First-principles data

At the r2SCAN with spin-orbit coupling, by independent particles and with the shift to HSE06's gap, at long wavelengths level, monoclinic BiSb3S6 [P21/m] (gap: HSE06, wavelength: 589, thickness: 500) shows an index of refraction n(λ → ∞) at the independent-particle level with spin-orbit effects of 3.48 and a long-wavelength birefringence in the independent-particle approximation with spin-orbit coupling of 0.471. According to r2SCAN with spin-orbit coupling, by independent particles and with the shift to HSE06's gap, at long wavelengths, hexagonal KCuTe [P63/mmc] (gap: HSE06, wavelength: 589, thickness: 500) has an index of refraction n(λ → ∞) at the independent-particle level with spin-orbit effects of 2.48 and a long-wavelength birefringence in the independent-particle approximation with spin-orbit coupling of 0.551. According to r2SCAN with spin-orbit coupling, by independent particles and with the shift to HSE06's gap, at long wavelengths, Ag3CuIr4(SO4)8 [C2/m] (gap: HSE06, wavelength: 589, thickness: 500) has an index of refraction n(λ → ∞) at the independent-particle level with spin-orbit effects of 1.87 and a long-wavelength birefringence in the independent-particle approximation with spin-orbit coupling of 0.087.